## Li5NiCu2Sn3 (I-4m2), (103) surface
RPBE results
remark: on the second side of (103), next to Ni
RPBE energy barrier for H2 dissociation from the molecularly adsorbed state: 0.01 eV

## Co4Ge3As (Pm), (011) surface
RPBE results
remark: on the Ge side of (011), next to Co
RPBE energy barrier for H2 dissociation from the molecularly adsorbed state: 0.07 eV
RPBE energy of H2 fragments coadsorbed on neighboring sites: -0.05 eV